Simulation summary

| formula | symmetry | method | E_surf [J m⁻²] |
|---|---|---|---|
| Sc2NiRu(311) slab | Fm-3m, cubic | r²SCAN | 2.1 |